Simulation summary

compound & symmetry & method & remark & result \\
\hline
Cs6Rb3Al3H4F14 & Immm & HSE06 hybrid DFT & - & theoretical smallest direct gap 5.00 eV; bandgap calculated with spin–orbit coupling (SOC) 4.99 eV \\
orthorhombic CaCu2ZrO4 & Pbcm & r2SCAN meta-GGA & - & density ρ 4.65 g/cm³; energy relative to competing phases 43 meV per atom; cohesive energy E_c 5.75 eV per atom \\
rhombohedral RbSc8Cl8 & R-3m & r2SCAN+rVV10 & the magnetic order is undecided & net magnetic moment μ 0.3 μ_B/atom \\
tetragonal Li2PbGeTe4 & I-42m & DFT (PBEsol) & - & net magnetic moment μ 0.0 μ_B/atom \\
triclinic KMg6AlGe3O13(OH)F & P-1 & HSE06 hybrid DFT & - & theoretical E_gap 5.1 eV \\
orthorhombic MnV2O3 & Cmcm & r2SCAN meta-GGA & - & maximum magnetic moment on an individual atom 4.05 μB; μ_0M_s 0.00 T; energy advantage of parallel spin alignment over the best alternative arrangement -387 meV per magnetic atom \\
monoclinic Hf3Ti3C2N3 & Cm & r2SCAN meta-GGA & - & enthalpy of formation -1.5 eV per atom \\
tetragonal chromium tantalate & I41md & r2SCAN+U & - & net magnetic moment μ 0.0 μ_B/atom \\